compound	space group	case	functional	remark	result
intermetallic Co3Ag4Cu5	P3m1, No. 156	Cd replacing Cu (CdCu) (site 2 of 5), 20% Cd doping	PBEsol+DMFT	-	largest persistent d-electron local moment in the paramagnet 1.485 μB; maximum short-time (τ = 0) d-shell moment 1.830 μB
Sr3HfFe2O9 (strontium hafnium iron oxide)	P-3m1, No. 164	-	PBEsol+DMFT	-	largest persistent d-electron local moment in the paramagnet 3.805 μB; maximum short-time (τ = 0) d-shell moment 3.960 μB
MgPdO3 (magnesium palladium oxide)	R-3, No. 148	-	PBEsol+DMFT	-	largest persistent d-electron local moment in the paramagnet 0.029 μB; maximum short-time (τ = 0) d-shell moment 1.103 μB
MnPtGe	P-6m2	(11-20) surface, 10.6 Å film	PBEsol+DMFT	-	largest persistent d-electron local moment in the paramagnet 3.730 μB; maximum short-time (τ = 0) d-shell moment 3.852 μB
CsCuF3 (cesium copper fluoride)	I4/mcm, No. 140	-	PBEsol+DMFT	-	largest persistent d-electron local moment in the paramagnet 0.951 μB; maximum short-time (τ = 0) d-shell moment 0.981 μB
intermetallic CrMn2Ga	Fm-3m, No. 225	neutral Mn vacancy defect (VMn), supercell of 32 atoms	PBEsol+DMFT	doubtful: the cell, or its vacuum, may be too small for this result	largest persistent d-electron local moment in the paramagnet 1.742 μB; maximum short-time (τ = 0) d-shell moment 2.538 μB
ordered W0.5Mo0.5Pt	P4/mmm, No. 123	-	PBEsol+DMFT	-	largest persistent d-electron local moment in the paramagnet 0.142 μB; maximum short-time (τ = 0) d-shell moment 1.743 μB
intermetallic Ta3Co8Sn	R3m, No. 160	-	PBEsol+DMFT	-	largest persistent d-electron local moment in the paramagnet 0.303 μB; maximum short-time (τ = 0) d-shell moment 1.476 μB; quasiparticle mass enhancement 1/Z 1.444
AgNCO	R-3, No. 148	Co replacing Ag (CoAg), 8.33% Co doping	PBEsol+DMFT	-	largest persistent d-electron local moment in the paramagnet 1.953 μB; maximum short-time (τ = 0) d-shell moment 2.040 μB
Cr2MnTeO8	Cmmm, No. 65	-	PBEsol+DMFT	not the ground state	largest persistent d-electron local moment in the paramagnet 2.969 μB; maximum short-time (τ = 0) d-shell moment 3.120 μB
Cu6BiO8 (copper bismuth oxide)	Fm-3m, No. 225	neutral Cu vacancy defect (VCu), supercell of 30 atoms	PBEsol+DMFT	-	largest persistent d-electron local moment in the paramagnet 0.802 μB; maximum short-time (τ = 0) d-shell moment 0.938 μB
Lu2V3O8 (lutetium vanadium oxide)	C2/m, No. 12	-	PBEsol+DMFT	-	largest persistent d-electron local moment in the paramagnet 1.901 μB; maximum short-time (τ = 0) d-shell moment 2.160 μB
Mn2YGe2	#139	neutral Y-on-Mn antisite defect, 25-atom supercell	PBEsol+DMFT	-	largest persistent d-electron local moment in the paramagnet 3.064 μB; maximum short-time (τ = 0) d-shell moment 3.336 μB
intermetallic Mn4Fe2PtNi3 (110)	P4mm, No. 99	4.0 Å thick film	PBEsol+DMFT	-	largest persistent d-electron local moment in the paramagnet 3.925 μB; maximum short-time (τ = 0) d-shell moment 4.007 μB
LaNiAs2	P4/nmm	(100) surface, 4.0 Å film	PBEsol+DMFT	-	largest persistent d-electron local moment in the paramagnet 0.052 μB; maximum short-time (τ = 0) d-shell moment 0.997 μB; quasiparticle mass enhancement 1/Z 1.166
intermetallic LaYPt4Ni6	Immm, No. 71	-	PBEsol+DMFT	-	largest persistent d-electron local moment in the paramagnet 0.266 μB; maximum short-time (τ = 0) d-shell moment 1.049 μB; quasiparticle mass enhancement 1/Z 1.907